DFT results

Calculations on TiTeO₄ in Cmmm with DFT (PBEsol) yield a V/N of 12 Å3/atom.

With PET-OMat-S (machine-learned potential), we obtain for Zn₃BeTe₄ in P3m1 (+5.4% shear deformation between [11̄00] and [0001]) (remark: without LO-TO splitting) a highest optical phonon frequency at Γ of 448 cm⁻¹.

Calculations on MoPt2-type Pt₂V (+2.4% biaxial strain parallel to (100), zero out-of-plane strain) with PET-OMat-S (machine-learned potential) yield a strain-induced change in total energy of 26.93 meV per atom and a mean in-plane stress σ∥ (positive = tensile) of 11.60 GPa.

With DFT (PBEsol), we obtain for WHfN₂ in C2/m a calculated density of 15.08 g/cm³, a mean nearest-neighbour distance of 2.201 Å, a cell length a of 12.60 Å, a unit-cell parameter b of 2.956 Å, a c-axis lattice parameter of 7.684 Å and a lattice angle β of the conventional cell of 115.7 deg.